DFT results

Task: estimate the r2SCAN+rVV10 result for the ligand transfer F* + HfCl4 → Cl* + HfFCl3, which hands Cl to a top Si atom (originally bonded to 3 O and 1 F) on α-cristobalite SiO₂(101) with an F coverage of 4.9 nm⁻² (1.63 nm² surface cell).
Answer: qTS(Si) of the reacting atom (Bader) 3.31 e, qTS(F) of the reacting atom (Bader) -0.83 e, qTS(Hf) of the reacting atom (Bader) 2.50 e and qTS(Cl) of the reacting atom (Bader) -0.70 e